{"formula": "orthorhombic Co2Ni2Pd2Si3", "sg": "Amm2, orthorhombic", "xc": "GGA-PBEsol", "density of states within about 0.4 eV of the Fermi energy [states/eV per atom]": 0.770}
{"formula": "TiCu2Al", "sg": "Fm-3m", "case": "Li substituting for Al, 1 in 8", "xc": "r²SCAN", "density of states within about 0.4 eV of the Fermi energy [states/eV per atom]": 0.369}
{"formula": "NaCl-type indium(II) telluride", "case": "arsenic substitutional on indium, sublattice concentration 1/27", "xc": "rMS-RPBEl", "density of states within about 0.4 eV of the Fermi energy [states/eV per atom]": 0.473}
{"formula": "cubic AlZn7", "sg": "Fm-3m, cubic", "case": "mercury substitutional on aluminum, sublattice concentration 1/4", "xc": "DFT-LDA", "density of states within about 0.4 eV of the Fermi energy [states/eV per atom]": 0.311}
{"formula": "monoclinic Ag6Pt5", "sg": "Cm, monoclinic", "case": "palladium substitutional on platinum (next to 8 Ag and 4 Pt), sublattice concentration 1/15", "xc": "r²SCAN", "density of states within about 0.4 eV of the Fermi energy [states/eV per atom]": 0.491}
{"formula": "IrGe4", "sg": "P3121", "case": "Sn substituting for Ir, 1 in 6", "xc": "HSE", "density of states within about 0.4 eV of the Fermi energy [states/eV per atom]": 0.247}
{"formula": "triclinic Ge3Sb2SeTe5", "sg": "P1, triclinic", "case": "bismuth substitutional on germanium (site 2 of 3), sublattice concentration 1/9", "xc": "rVV10", "density of states within about 0.4 eV of the Fermi energy [states/eV per atom]": 0.357}
{"formula": "A15 Nb3Te", "case": "indium substitutional on niobium, sublattice concentration 1/24", "xc": "HISS", "density of states within about 0.4 eV of the Fermi energy [states/eV per atom]": 0.427}